HSE06@PBE predicts that Na2TaNbO6 (R3) (+1% uniaxial strain along [0001]) has a calculated lowest direct bandgap of 4.597 eV.
SevenNet-l3i5 (machine-learned potential) gives ZnPb3 (P63/mmc) a formation enthalpy of 0.1 eV per atom.
DFT (LDA) gives NaLi5P2 (P3m1) a conduction-band effective mass of 0.35 m_0.
MACE-MPA-0 (machine-learned potential) gives MnFe2Pd3Ni6 (Pm) (+0.75% uniaxial strain along [001]) a ΔE vs. the undeformed cell of 0.414 meV/atom and a uniaxial normal stress (compression negative) of 1.400 GPa.